DFT results

We ran DFT-r2SCAN on BaPtIn2 (Cmcm) and found that its V/N is 27.1 A^3/atom.
We ran DFT-r2SCAN on Y2Pt2In (C2/c) (no spin) and found that its theoretical density is 10.34 g/cc, its cohesion energy is 5.54 eV per atom and its density of states at the Fermi energy is 0.56 per eV per atom.
When BeB3O5F (Pc) is calculated with an optimally tuned hybrid, the calculated VBM–CBM gap is 11.86 eV.
We ran r²SCAN+rVV10 on TaSeS (P3m1) and found that its net magnetization is 0.00 μB per atom.
We ran DFT-r2SCAN on NbBO4 (I41/a) and found that its heat of formation is -2.60 eV per atom.
We ran DFT-r2SCAN on Ti2RuAl (Fm-3m) (remark: the magnetic order is undecided) and found that its net magnetization is 0.06 μB per atom.
We ran r²SCAN+rVV10 on Na5Cu2Cl8 (Immm) and found that its heat of formation is -1.64 eV per atom.
When Cu3I4 (P-43m) is calculated with r²SCAN+D3, the net magnetization is 0.00 μB per atom.
We ran r²SCAN+U on MnPd2F6 (Pbcn) and found that its V/N is 13.5 A^3/atom.
We ran r²SCAN+U on K2Fe2O(AsO4)2 (Pnma) and found that its calculated VBM–CBM gap is 1.95 eV.
When stannite-type copper zinc tin selenide is calculated with r²SCAN+rVV10, the heat of formation is -0.46 eV per atom. As measured, Cu2ZnSnSe4 (I-4) has a formation enthalpy of -391.91 kJ/mol (298 K, calorimetry from elements).
We ran DFT-PBE on LiMnF4 (P21/c) and found that its theoretical density is 3.31 g/cc, its ΔE vs. competing phases is -6 meV atom⁻¹ and its cohesion energy is 4.32 eV per atom.